Simulation summary

When orthorhombic K2PdTe2 (potassium palladium telluride) (space group Cmc21, orthorhombic) is calculated with r2SCANh, the theoretical bandgap energy is 1.59 eV.